First-principles data

HSE06 run on AgCl6Nb (space group C2/m) finished: theoretical band gap = 2.22 eV
r2SCAN run on Ag4La5Rh (space group P4/mmm) finished: plasma energy ħω_p = 3.92 eV, RMS Fermi velocity = 4.29 ×10⁵ m/s, bulk resistivity × electron mean free path = 14.7 ×10⁻¹⁶ Ω m², lowest free-carrier plasma energy = 3.52 eV, plasma frequency along the direction where it is highest = 4.10 eV, figure of merit ρλ along the optimal transport axis = 13.4 ×10⁻¹⁶ Ω m²
r2SCAN+rVV10 run on Cu(NH3)5F2·NH3 (space group P21) finished: shortest N–H bond length = 1.02 angstrom, shortest H–F bond length = 1.79 angstrom, shortest Cu–N bond length = 2.01 angstrom
r2SCAN run on HfPo (space group P63/mmc) finished: plasma energy ħω_p = 2.96 eV, RMS Fermi velocity = 5.61 ×10⁵ m/s, bulk resistivity × electron mean free path = 32.9 ×10⁻¹⁶ Ω m², lowest free-carrier plasma energy = 2.85 eV, plasma frequency along the direction where it is highest = 3.17 eV, figure of merit ρλ along the optimal transport axis = 32.0 ×10⁻¹⁶ Ω m²
r2SCAN run on Au2InGa (space group P21/m) finished: 5d orbital population per Au atom (occupied states) = 9.6, occupied Au 5d band centre relative to E_F = -5.10 eV, 5s orbital population per In atom (occupied states) = 1.3, occupied In 5s band centre relative to E_F = -5.23 eV, 5p orbital population per In atom (occupied states) = 2.0, occupied In 5p band centre relative to E_F = -3.82 eV
r2SCAN run on Hf3Y (space group P63/mmc) finished: dip position in the reflection spectrum = 480 nm, R at the reflectance dip = 49 %
r2SCAN run on LiAg4F7 (space group P1) finished: magnetic moment per atom = 0.00 Bohr magnetons per atom
r2SCAN+rVV10 run on C11H16ClN3O6S2 (space group P-1) finished: theoretical band gap = 3.43 eV